monoclinic intermetallic Ba2Ca3Bi4 (P21/c) was studied in r²SCAN+rVV10, where its elastic constant (C11) equals 58.4 GPa, its elastic constant (C12) equals 22.4 GPa, its elastic constant (C13) equals 22.8 GPa, its elastic constant (C22) equals 55.1 GPa, its elastic constant (C23) equals 16.5 GPa and its elastic constant (C33) equals 62.1 GPa. tetragonal magnesium ruthenium antimonide MgRuSb (P4/nmm) was studied in r2SCAN meta-GGA, where its elastic constant (C11) equals 187 GPa, its elastic constant (C12) equals 56.7 GPa, its elastic constant (C13) equals 55.3 GPa, its elastic constant (C33) equals 164 GPa, its elastic constant (C44) equals 22.5 GPa and its elastic constant (C66) equals 77.4 GPa. BaSr14Mg (Amm2) was studied in r2SCAN meta-GGA, where its elastic constant (C11) equals 27.4 GPa, its elastic constant (C12) equals 3.6 GPa, its elastic constant (C13) equals 4.6 GPa, its elastic constant (C22) equals 20.8 GPa, its elastic constant (C23) equals 11.7 GPa and its elastic constant (C33) equals 18.9 GPa. Within r²SCAN+rVV10, orthorhombic cesium cerium sulfide Cs2CeS3 (Cmcm) is found to have an elastic constant (C11) of 29.8 GPa, an elastic constant (C12) of 16.5 GPa, an elastic constant (C13) of 9.5 GPa, an elastic constant (C22) of 41.4 GPa, an elastic constant (C23) of 19.0 GPa and an elastic constant (C33) of 41.3 GPa. Within r2SCAN meta-GGA, triclinic copper molybdenum oxide Cu3Mo2O9 (P-1) is found to have an elastic constant (C24) of -11.4 GPa, an elastic constant (C25) of 6.9 GPa, an elastic constant (C26) of -12.7 GPa, an elastic constant (C34) of -17.6 GPa, an elastic constant (C35) of 10.9 GPa and an elastic constant (C36) of -21.7 GPa. Within r2SCAN meta-GGA, monoclinic RbNdP4O12 (C2/c) is found to have an elastic constant (C11) of 81.3 GPa, an elastic constant (C12) of 0.1 GPa, an elastic constant (C13) of 12.9 GPa, an elastic constant (C22) of 57.0 GPa, an elastic constant (C23) of 25.6 GPa and an elastic constant (C33) of 86.1 GPa. Within r²SCAN+rVV10, monoclinic MgGa2Te2Se2 (C2) is found to have an elastic constant (C11) of 73.9 GPa, an elastic constant (C12) of 31.0 GPa, an elastic constant (C13) of 14.1 GPa, an elastic constant (C22) of 49.1 GPa, an elastic constant (C23) of 30.4 GPa and an elastic constant (C33) of 55.4 GPa. monoclinic silver fluoride Ag3F5 (C2/m) was studied in r2SCAN meta-GGA, where its elastic constant (C46) equals -3.4 GPa. Within r2SCAN meta-GGA, monoclinic intermetallic Sr2Pt2Al3 (C2/m) is found to have an elastic constant (C44) of 67.1 GPa, an elastic constant (C55) of 37.9 GPa, an elastic constant (C66) of 29.3 GPa, an elastic constant (C15) of -10.4 GPa, an elastic constant (C25) of -1.5 GPa and an elastic constant (C35) of 32.2 GPa. Within r²SCAN+rVV10, CrSbS3 (P21/m) is found to have an elastic constant (C44) of 9.0 GPa, an elastic constant (C55) of 12.8 GPa, an elastic constant (C66) of 38.6 GPa, an elastic constant (C15) of 0.0 GPa, an elastic constant (C25) of -1.0 GPa and an elastic constant (C35) of 0.0 GPa. Within r²SCAN+rVV10, monoclinic La6AsP3Se2 (C2/m) is found to have an elastic constant (C11) of 172 GPa, an elastic constant (C12) of 27.4 GPa, an elastic constant (C13) of 32.7 GPa, an elastic constant (C22) of 134 GPa, an elastic constant (C23) of 69.8 GPa and an elastic constant (C33) of 128 GPa. monoclinic La2B3C2 (P2/m) was studied in r2SCAN meta-GGA, where its elastic constant (C11) equals 116 GPa, its elastic constant (C12) equals 90.7 GPa, its elastic constant (C13) equals -7.4 GPa, its elastic constant (C22) equals 184 GPa, its elastic constant (C23) equals -9.1 GPa and its elastic constant (C33) equals 447 GPa. As measured, HfCo2 (Fd-3m) has a C11 of 256 GPa. Within r2SCAN meta-GGA, C15 HfCo2 (Fd-3m) is found to have an elastic constant (C11) of 281 GPa, an elastic constant (C12) of 136 GPa and an elastic constant (C44) of 104 GPa. Within r2SCAN meta-GGA, cubic gadolinium platinum antimonide GdPtSb (F-43m) is found to have an elastic constant (C11) of 173 GPa, an elastic constant (C12) of 70.3 GPa and an elastic constant (C44) of 46.9 GPa. monoclinic yttrium zinc fluoride YZnF5 (C2/c) was studied in r2SCAN meta-GGA, where its elastic constant (C11) equals 210 GPa, its elastic constant (C12) equals 49.7 GPa, its elastic constant (C13) equals 72.5 GPa, its elastic constant (C22) equals 141 GPa, its elastic constant (C23) equals 76.0 GPa and its elastic constant (C33) equals 138 GPa. Within r²SCAN+rVV10, triclinic C16H20Co3N14O12 (P-1) is found to have an elastic constant (C24) of -2.5 GPa, an elastic constant (C25) of 1.5 GPa, an elastic constant (C26) of 10.1 GPa, an elastic constant (C34) of -2.1 GPa, an elastic constant (C35) of -6.9 GPa and an elastic constant (C36) of -1.6 GPa.